Simulation summary

Q: What does r²SCAN+U give for LiCaCrF6 in P-31c (at 300 K)?
A: The cubic forces at classical thermal displacements percent of harmonic is 19, the four phonon percent of heat carrying phonons scattering is 8 and the tunnelling percent of conductivity is 14.

Q: What does r2SCAN meta-GGA give for OsSbS in P21/c?
A: The mean on site force constant (Os) is 333 N/m, the mean on site force constant (Sb) is 221 N/m and the mean on site force constant (S) is 229 N/m.

Q: What does r²SCAN+rVV10 and r²SCAN give for CuVO4 in No. 74?
A: The electron Frohlich coupling is 5.70, the hole Frohlich coupling is 4.02, the hole polaron binding is 140 meV and the mean longitudinal polar phonon is 34 meV.

Task: estimate the r²SCAN+SOC result for holes in Ba2TeSe in R-3m.
Answer: Seebeck coefficient at 900 K (doping 1e+18 per cm³) 670 μV/K, Seebeck coefficient at 900 K (doping 1e+19 per cm³) 473 μV/K, Seebeck coefficient at 900 K (doping 1e+20 per cm³) 286 μV/K and Seebeck coefficient at 900 K (doping 1e+21 per cm³) 136 μV/K